1. MgO(100) (clean surface), surface Mg atom (bonded to 5 O, and to I of the adsorbate; level with the adsorbate-free surface's top heavy atom; one of 2 alike) beside intact adsorbed SiH2I2, coverage 0.71 per nm²: PBEsol ΔSCF on r²SCAN+rVV10 geometries (remark: its lab check passed, but had no case like this) Mg 2p3/2 core-level shift with respect to the substrate line 0.68 eV